{"compound": "Ti₂Si", "space_group": "I4/mcm", "method": "r²SCAN", "shear elastic modulus [GPa]": 109, "Young's modulus (Y) [GPa]": 264}
{"compound": "ordered MgGeSb₀.₅P₁.₅", "space_group": "C2", "system": "(001) surface", "method": "r²SCAN", "surface energy per unit area [J/m²]": 0.7}
{"compound": "thallium arsenic selenide", "space_group": "Cm", "system": "(201̄) surface", "method": "r2SCAN+rVV10", "remark": "perhaps lowered by a distortion", "surface energy per unit area [J/m²]": 0.3}
{"compound": "Ta₆CN", "space_group": "P3̄1c", "method": "r2SCAN, intrinsic part, bands filled at 300 K", "r2SCAN spin Hall conductivity with spin polarization parallel to the spin current [ħ/e S/cm]": 104, "spin-Hall conductivity (SHC) at the r²SCAN level [ħ/e S/cm]": -915}
{"compound": "Co₈Mn₃Si₅", "space_group": "Pm3̄m", "method": "r²SCAN", "theoretical density [g/cm³]": 7.47, "energy relative to competing phases [meV per atom]": 5, "cohesive energy Ec [eV per atom]": 4.89, "density of states at the Fermi energy [per eV per atom]": 0.19}
{"compound": "Fe₃MnZr₂", "space_group": "R3̄m", "method": "r2SCAN+DMFT at 600 K with a fixed double counting", "T_vis of a 10 nm metal film from DMFT [%]": 14, "Eg from paramagnetic DMFT optics [eV]": 0.0, "optical spectral weight ratio SW_DMFT/SW_band (0.5 eV cutoff) [%]": 94, "DMFT-calculated linear absorption coefficient for 5000 nm light [per μm]": 27.7, "DMFT reflectance at 5000 nm [%]": 84, "DMFT solar absorptance of a flat surface [%]": 33.3}
{"compound": "OsW₂Ta₃", "space_group": "P3̄m1", "method": "r²SCAN", "formation energy [eV per atom]": -0.3}
{"compound": "Hf₆CN₂", "space_group": "P3̄1m", "method": "r²SCAN", "avg. imaginary dielectric constant from band-to-band transitions (800–2500 nm)": 30.9, "volume-normalized absorption cross-section of a small spherical particle in water, averaged over λ = 700–1350 nm [μm² per μm³]": 8.2, "volume-normalized absorption cross-section of a small spherical particle in water, averaged over λ = 400–700 nm [μm² per μm³]": 18.1}
{"compound": "ordered BeGeAs₀.₅P₁.₅", "space_group": "C2", "method": "ensemble Monte Carlo (on r2SCAN's valleys corrected by HSE06)", "electron drift velocity under an applied field of 100 kV/cm [10⁷ cm/s]": 1.06}
{"compound": "BiRbO₂", "space_group": "C2/c", "method": "r2SCAN+rVV10", "r2SCAN-BTE κl ∥ a at room temperature [W/(m K)]": 2.56, "κL along b at room temperature (r2SCAN, phonon BTE) [W/(m K)]": 1.33, "κL along c at room temperature (r2SCAN-BTE) [W/(m K)]": 3.77, "thermal-conductivity-weighted median phonon mean free path at room temperature from r2SCAN BTE calculations [nm]": 38.8, "κL (avg., isotopically pure, 300 K, r2SCAN-BTE) [W/(m K)]": 2.49, "4ph scattering rate Γ_4ph normalised by the total rate for heat-carrying modes at room temperature (BTE with r2SCAN force constants) [%]": 8.0}
{"compound": "skutterudite Co₄KSb₁₂", "method": "r²SCAN", "volume [Å^3/atom]": 23}
{"compound": "GaCd₂AgSe₄", "space_group": "Cm", "method": "r2SCAN+rVV10", "shear elastic modulus [GPa]": 14, "Young's modulus (Y) [GPa]": 39}
{"compound": "BiGa₈As₇", "space_group": "F4̄3m", "method": "G₀W₀@HSE06 with spin-orbit coupling", "signed inversion gap at the G0W0 level (negative when bands are inverted) [eV]": 0.51, "energy margin of the class assignment at the G0W0 level [eV]": 0.51}
{"compound": "NiZr₂As", "space_group": "P2₁/m", "method": "r2SCAN+rVV10", "shear elastic modulus [GPa]": 84, "Young's modulus (Y) [GPa]": 213}
{"compound": "lithium calcium silicate", "space_group": "I4̄2m", "system": "temperature: 300", "method": "Boltzmann equation in the hybrid HSE06", "direction-averaged lattice thermal conductivity κ_lat at room temperature from the HSE06 phonon BTE [W/(m K)]": 6.52, "smallest eigenvalue of κ_lat (HSE06, phonon BTE, T = 300 K) [W/(m K)]": 4.76, "κph anisotropy ratio (max/min, 300 K, HSE06-BTE)": 1.55, "average phonon linewidth-to-frequency ratio at room temperature from the Boltzmann transport equation with HSE06 [%]": 2.10, "ratio of coherences' conductivity κC to total lattice thermal conductivity at room temperature (Boltzmann equation, HSE06) [%]": 6.00}
{"compound": "Nb2Te", "space_group": "P4/nmm", "method": "anisotropic Eliashberg theory in PBEsol, with spin-orbit coupling", "superconducting transition temperature from anisotropic Eliashberg theory including spin-orbit coupling [K]": 10.0}
{"compound": "FeAsTe", "space_group": "P21/c", "system": "temperature: 300", "method": "HSE06", "lattice thermal conductivity along the c axis at room temperature (BTE, HSE06) [W/(m K)]": 24.54}
{"compound": "ZrSnO4", "space_group": "Cmmm", "method": "r2SCAN, of the electrons alone, at long wavelengths", "index of refraction (n)": 2.078, "birefringence": 0.148}
{"compound": "BiPb₂NaO₆", "space_group": "R3", "system": "gap: HSE06, wavelength: 1899, pitch: 855, height: 948", "method": "r2SCAN with the gap of HSE06, with independent particles", "real part of the film's complex refractive index at 1899 nm": 2.48, "film extinction coefficient at 1899 nm": 0.00}
{"compound": "TiMoTc2", "space_group": "Fm-3m", "method": "r²SCAN", "bulk modulus B0 [GPa]": 261}
{"compound": "Al₂ZrSi", "space_group": "I4̄m2", "method": "r²SCAN", "volume [Å^3/atom]": 16}
{"compound": "BaCuSiTe3", "space_group": "Pc", "method": "r2SCAN+rVV10", "magnetic moment [Bohr magnetons per atom]": 0.0}
{"compound": "AgCuTiTe3", "space_group": "C2/m", "method": "r²SCAN", "volume [Å^3/atom]": 25}
{"compound": "CuMnTiS4", "space_group": "Imma", "system": "(110) surface", "method": "r²SCAN", "surface energy per unit area [J/m²]": 0.5}